First-principles data

- amorphous SiO2 with 4.1 OH/nm², band of the twist of CH2 bonded to C and N (mixed with the wag of CH2 bonded to C and N; one mode per cell) at the reacting site after the step (O)2Hf(NEtMe)2* + H2O → (O)2Hf(NEtMe)(OH)* + HNEtMe (earlier: Hf(NEtMe)4 binds at O-H and loses NEtMe as HNEtMe, then the grafted group loses NEtMe as HNEtMe to another O-H), 1.5 nm² cell: rev-vdW-DF2 (remark: such values missed their lab check in r2SCAN+rVV10; one small patch, and a learned potential made the glass; the product may have lower forms) vibrational frequency in the harmonic approximation 1299 cm⁻¹
- bare Ru(0001), band of the antisymmetric N-C stretch of CH3 bonded to N (mixed with the rock of CH3 bonded to N; one mode per cell) at the reacting site before the step NMe2* + H* → HNMe2 (earlier: HNMe2 dissociates at a bond to H), 1.0 nm² cell: rev-vdW-DF2 (remark: such values missed their lab check in r2SCAN+rVV10) vibrational frequency in the harmonic approximation 1110 cm⁻¹
- bare InP(110), band of the Hf-Cl stretch of Cl bonded to Hf (one mode per cell) at the reacting site after the step HfCl4 → HfCl3* + Cl*, 1.5 nm² cell: GGA-PBEsol (remark: the product may have lower forms) vibrational frequency in the harmonic approximation 405 cm⁻¹
- p(2×2) buckled-dimer reconstruction of clean Si(100), band of the Si-Cl stretch of Cl bonded to Si (one mode per cell) at the reacting site before the step HfCl3* → HfCl2* + Cl* (earlier: HfCl4 dissociates at its bond to Cl), 1.2 nm² cell: rev-vdW-DF2 vibrational frequency in the harmonic approximation 503 cm⁻¹
- Ge(100)-(2×1), with one OH and one H on each dimer, and every OH on the same side of the row, band of the Hf-N stretch of N bonded to two C and Hf (mixed with the rock of CH3 bonded to C; the highest in wavenumber of 3 such; one mode per cell) at the reacting site after the step O-H* + Hf(NEtMe)4 → O-Hf(NEtMe)3* + HNEtMe, 1.3 nm² cell: GGA-PBEsol (remark: the product may have lower forms) vibrational frequency in the harmonic approximation 560 cm⁻¹
- amorphous HfO2 with 6.7 OH per nm², band of the bend of OH bonded to two Hf (mixed with the antisymmetric Hf-O stretch of O bonded to two Hf; the 4th highest in wavenumber of 5 such; one mode per cell) at the reacting site before the step O-HfCl3* + H2O → O-HfCl2(OH)* + HCl (earlier: HfCl4 binds at O-H and loses Cl as HCl), 1.2 nm² cell: rev-vdW-DF2 (remark: such values missed their lab check in r2SCAN+rVV10; one small patch, and a learned potential made the glass) vibrational frequency in the harmonic approximation 800 cm⁻¹
- amorphous InGaZnO4 with 6.9 OH/nm², band of the bend of CH bonded to two C and O (mixed with the umbrella of CH3 bonded to C; 2 modes per cell) at the reacting site before the step O-AlMe(OiPr)* + H2O → O-Al(OH)(OiPr)* + CH4 (earlier: AlMe2(OiPr) monomer binds at O-H and loses Me as CH4), 1.2 nm² cell: rev-vdW-DF2 (remark: such values missed their lab check in r2SCAN+rVV10; one small patch, and a learned potential made the glass) intensity-weighted average harmonic wavenumber 1331 cm⁻¹
- pristine (0001) face of beta-Si3N4, band of the antisymmetric deformation of CH3 bonded to Si (mixed with the umbrella of CH3 bonded to N; 5 modes per cell) at the reacting site after the step SiMe3(NMe2) → SiMe3* + NMe2*, 1.5 nm² cell: rev-vdW-DF2 (remark: such values missed their lab check in r2SCAN+rVV10; the product may have lower forms) intensity-weighted average harmonic wavenumber 1372 cm⁻¹
- bare Al(111), band of the umbrella of CH3 bonded to Si (2 modes per cell) at the reacting site after the step SiMe3* → SiMe2* + Me* (earlier: SiMe3(NMe2) dissociates at its bond to NMe2), 1.1 nm² cell: rev-vdW-DF2 (remark: such values missed their lab check in r2SCAN+rVV10; the product may have lower forms) intensity-weighted average harmonic wavenumber 1208 cm⁻¹
- alpha-GaN, Fe-Mg pair (Fe_Ga–Mg_Ga), charge -1, Cs symmetry, local vibrational mode: the highest of 3, in a phonon gap: PBEsol at r2SCAN's lattice (remark: its lab check passed, but had no case like this) vibrational frequency in the harmonic approximation 362 cm⁻¹